Calculated properties

When $\mathrm{V_{Tl}}^{×}$ in Tl$_2$Au$_4$S$_3$ in Pmmn (36-atom simulation cell) is calculated with DFT (r2SCAN) (remark: doubtful), the total spin magnetic moment of the cell is 0.136 μB and the maximum local spin moment is 0.021 μB.
We ran TASK on $\mathrm{In_{Ge}}$ in SnGe$_4$SiN$_8$ in I$\bar{4}$ (1 out of 8) and found that its total spin magnetic moment of the cell is 1 μB and its maximum local spin moment is 0.393 μB.
We ran hybrid DFT (HSE06) on Sn substituting for Mg in CaMgCu in P21/c (1 in 8) and found that its N(E) within ~0.4 eV of E$_F$ is 0.437 states/eV per atom.
When the (11-20) surface of Hg2Zn2SeTe3 in P3m1 (10.9 Å film) is calculated with HSEsol, the calculated E$_g$ (direct) is 1.472 eV.
We ran DFT (r2SCAN) on $\mathrm{Ru_{Cu}}^{×}$ in Ru$_2$PtCuAl$_2$ in Cmmm (24-atom simulation cell) and found that its mean outward displacement of first-shell atoms from the defect site is 0.048 angstrom and its largest displacement of a host atom is 0.086 angstrom.
When $\mathrm{Li_{i}}^{×}$ in CsKSeF$_6$ in P312 (27-atom simulation cell) is calculated with DFT-PBEsol, the total spin magnetic moment of the cell is 1 μB and the maximum local spin moment is 0.088 μB.
When C substituting for P in BaGaP2O8 in C2/m (1 in 8) is calculated with hybrid DFT (HSE06) (remark: doubtful: it includes the strain energy of another functional's geometry), the substitutional energy is 6.93 eV.
We ran WC on a Sc$_6$MoAs$_2$(10$\bar{1}$0) slab in P$\bar{6}$2m (18.8 Å thick layer) and found that its work function is 2.34 eV.
We ran r2SCAN+D3(BJ) on $\mathrm{Cu_{Ti}}$ in tistarite (Ti$_2$O$_3$) (1 out of 16) and found that its N(E) within ~0.4 eV of E$_F$ is 0.410 states/eV per atom.
We ran DFT (LDA) on $\mathrm{V_{Ge}}^{×}$ (site 1 of 11) in SnGe$_{15}$ in Amm2 (32-atom simulation cell) and found that its calculated ε(lowest unoccupied) − ε(highest occupied) is 0.000 eV.
When a K$_2$HgTe$_2$(0 1 0) slab in C2/m (7.0 Å thick layer) is calculated with DFT (r2SCAN), the specific surface energy is 0.13 J m⁻².
When $\mathrm{Mo_{Zr}}$ in orthorhombic SrZrO$_3$ in Pnma (25% Mo substitution) is calculated with PBEsol+DMFT, the largest lasting magnetic moment of any d shell in the paramagnetic regime is 1.747 μB and the largest equal-time local magnetic moment of any d shell is 2.122 μB.